First-principles data

r²SCAN run on Sc2CdS4 in Imma finished: bulk elastic modulus = 68 GPa
r²SCAN run on NbGdSiN4 in Pna21 finished: formation energy per atom = -1.34 eV per atom